Calculated properties

Crystal	Symmetry	Functional	Energy of formation [eV per atom]
CrAsS₈	P1, #1	PBE	-0.19